DFT results

Formula  Symmetry  Case  Method  Remark  Maximum zone-center phonon frequency (no LO-TO splitting) [cm-1]
Nb2Mo3  R-3m  at 2 GPa  PBEsol  without LO-TO splitting  252
CsGeTeS2  P1, triclinic  same cell size and shape as CsSnTeS2  PBEsol  without LO-TO splitting  406
IrNiCu  I4mm, tetragonal  -  LDA  without LO-TO splitting  274
Hf3Cu  P4/mmm, tetragonal  -  HSE06  without LO-TO splitting  148
MgSnO3  P2_1/m, monoclinic  +1.5% equibiaxial strain in (001)  MACE-MPA-0+D3(BJ) (machine-learned potential)  without LO-TO splitting  696
ordered Ga0.4Al0.6Sb  I-4m2, tetragonal  -  PET-MAD-S 1.6 (machine-learned potential)  without LO-TO splitting  331
YHfIr2Al  I-4m2, tetragonal  same cell size and shape as YTiIr2Al  HSE06  without LO-TO splitting  371
NiAu3Al8  Pm-3m, cubic  -  r2SCAN  doubtful; without LO-TO splitting  321
TiSi2C3  P3m1, trigonal  +0.5% equibiaxial strain in (10-10)  r2SCAN  without LO-TO splitting  824
Hf2GeTiO8  Cmm2, orthorhombic  same cell size and shape as Hf2ZrTiO8  r²SCAN+D3(BJ)-ATM  without LO-TO splitting  740
Pd2In3  P-3m1  -  r2SCAN  doubtful: the k-mesh, or the interpolation on it, may be too coarse; without LO-TO splitting  174
CsLiHgSe2  I-4m2  -  PET-OMat-S+D3(BJ) (machine-learned potential)  without LO-TO splitting  271